zinc blende aluminum monophosphide [F-43m, #216], carriers: holes by HSE06 without spin-orbit coupling, at 300 K -> m*_DOS,h (HSE06, w/o SOC) 2.32 m₀